LaCuO3 (space group R-3c) (couplings: response, transition: Néel, kelvin: 300) was studied in r2SCAN linear response, Monte Carlo, where its Néel temperature from linear-response theory equals 719 K.
Within r2SCAN linear response, Monte Carlo, La2Co3 (space group Cmce) (transition: Néel) is found to have a Néel temperature from linear-response theory of 949 K. In the lab, La2Co3 (Cmce) shows a Néel temperature of 315 K.